First-principles data

compound  symmetry  case  method  remark  result
Zr5Sb4  P63/mcm, no. 193  point defect Hf_Zr (7-fold site), 10% Hf  PBEsol  -  density of states N(E) averaged over approximately E_F ± 0.4 eV 0.587 states/eV per atom
Sn3Ge4Si5  P1, no. 1  point defect V_Ge[0] (site 1 of 4), 24-atom cell  PBEsol  -  density of states N(E) averaged over approximately E_F ± 0.4 eV 0.215 states/eV per atom
Hf2Ta3Nb2C7  I4mm, no. 107  -  r²SCAN-L  -  density of states N(E) averaged over approximately E_F ± 0.4 eV 0.303 states/eV per atom
ZrTa2Pt2Se10  P3m1, no. 156  -  LDA  -  density of states N(E) averaged over approximately E_F ± 0.4 eV 0.328 states/eV per atom
Zr3TaTe8  R-3m  -  r2SCAN  -  density of states N(E) averaged over approximately E_F ± 0.4 eV 0.400 states/eV per atom
FeCo7Pt8  C2/m  -  r2SCAN  -  density of states N(E) averaged over approximately E_F ± 0.4 eV 0.774 states/eV per atom; spin polarization near E_F -59.16 %; largest atomic spin magnetic moment 3.281 μ_B
Sr2MgAu4Ge3  P-4m2, no. 115  -  PBEsol  -  density of states N(E) averaged over approximately E_F ± 0.4 eV 0.398 states/eV per atom
Ti6AuAs2  P31m, no. 157  point defect C_i[0], 27-atom cell  optB88-vdW  -  density of states N(E) averaged over approximately E_F ± 0.4 eV 0.765 states/eV per atom
Y6CoCu5  C2/m, no. 12  -  r²SCAN+rVV10  -  density of states N(E) averaged over approximately E_F ± 0.4 eV 0.652 states/eV per atom
V2AlFe5  C222, no. 21  -  r2SCAN  doubtful  density of states N(E) averaged over approximately E_F ± 0.4 eV 0.654 states/eV per atom; spin polarization near E_F -47.99 %; largest atomic spin magnetic moment 2.551 μ_B
D019 Ti3In  P63/mmc, no. 194  point defect Ta_In, 1 in 6  r2SCAN  -  density of states N(E) averaged over approximately E_F ± 0.4 eV 1.097 states/eV per atom
TaNbRu4Rh2  P4/mmm  Ti substituting for Nb, 1 in 4  HSE06  -  density of states N(E) averaged over approximately E_F ± 0.4 eV 0.755 states/eV per atom
W2FeB2  P4/mbm  -  PBEsol+SOC  -  density of states N(E) averaged over approximately E_F ± 0.4 eV 0.522 states/eV per atom; largest atomic spin magnetic moment 1.528 μ_B; largest absolute orbital contribution to an atom's magnetic moment 0.109 μ_B
WSi2C3  P3m1, no. 156  -  r2SCAN  -  density of states N(E) averaged over approximately E_F ± 0.4 eV 0.277 states/eV per atom
Hf4Cu4Ge2Si2Bi3Sb  Fmm2, no. 42  -  HSE06  -  density of states N(E) averaged over approximately E_F ± 0.4 eV 0.204 states/eV per atom
MgNiSi  Pnma  Co substituting for Ni, 1 in 8  PBEsol  -  density of states N(E) averaged over approximately E_F ± 0.4 eV 0.366 states/eV per atom
Y3Co2Al9  Immm, no. 71  point defect C_i[0], 28-atom cell  PBEsol  -  density of states N(E) averaged over approximately E_F ± 0.4 eV 0.363 states/eV per atom
Sc4Pt2PdCu  R-3m, no. 166  point defect V_Pd[0], 32-atom cell  PBEsol  -  density of states N(E) averaged over approximately E_F ± 0.4 eV 0.705 states/eV per atom
NbNiGe  Pnma, no. 62  -  PBEsol  -  density of states N(E) averaged over approximately E_F ± 0.4 eV 0.617 states/eV per atom
Hf4Co7Si6  Im-3m  Al substituting for Co (6-fold site), 1 in 14  r2SCAN  -  density of states N(E) averaged over approximately E_F ± 0.4 eV 0.563 states/eV per atom
Y2Cu4GaAl3  P-4m2, no. 115  -  HSE06  -  density of states N(E) averaged over approximately E_F ± 0.4 eV 0.391 states/eV per atom
SrAu6Ga4  P-6m2, no. 187  point defect V_Au[0] (4-fold site), 33-atom cell  MS1  -  density of states N(E) averaged over approximately E_F ± 0.4 eV 0.342 states/eV per atom
Fe3Co4Pt  I4/mmm, no. 139  point defect Co_Pt[0], 32-atom cell  HSE06  -  density of states N(E) averaged over approximately E_F ± 0.4 eV 0.314 states/eV per atom; spin polarization near E_F -29.79 %; net spin magnetic moment per cell 70.51 μ_B; largest atomic spin magnetic moment 3.413 μ_B
Cr3Si-type V3Ge  -  point defect Sb_Ge, 1 in 8  r2SCAN  -  density of states N(E) averaged over approximately E_F ± 0.4 eV 1.137 states/eV per atom
FeNi7  I4/mmm  neutral Ni vacancy (next to 12 Ni), 32-atom cell  r2SCAN  -  density of states N(E) averaged over approximately E_F ± 0.4 eV 0.844 states/eV per atom; net spin magnetic moment per cell 30.98 μ_B; largest atomic spin magnetic moment 3.106 μ_B
Sr3GaO  Pm-3m, no. 221  point defect N_i[0], 40-atom cell  TM  -  density of states N(E) averaged over approximately E_F ± 0.4 eV 0.637 states/eV per atom
La2Pd4AgSi3  P-4m2, no. 115  point defect Cu_Pd (site 2 of 3), 1 in 16  AM05  -  density of states N(E) averaged over approximately E_F ± 0.4 eV 0.564 states/eV per atom
Cu6InO8  Fm-3m, no. 225  -  HSE06  -  density of states N(E) averaged over approximately E_F ± 0.4 eV 0.325 states/eV per atom
cubic perovskite BaNbO3  Pm-3m  Ge substituting for Nb, 1 in 8  rVV10  doubtful  density of states N(E) averaged over approximately E_F ± 0.4 eV 0.277 states/eV per atom
HfIn2  P4/mmm, no. 123  point defect Ge_In, 1 in 16  HSE06  -  density of states N(E) averaged over approximately E_F ± 0.4 eV 0.547 states/eV per atom
VMo2TaS8  Pmm2, no. 25  point defect W_Mo (site 2 of 2), 1 in 4  rVV10  -  density of states N(E) averaged over approximately E_F ± 0.4 eV 0.540 states/eV per atom
Nb4Ir5  I4/mmm, no. 139  -  r2SCAN  doubtful: the cell's symmetry or starting geometry may have kept it from a lower structure  density of states N(E) averaged over approximately E_F ± 0.4 eV 0.685 states/eV per atom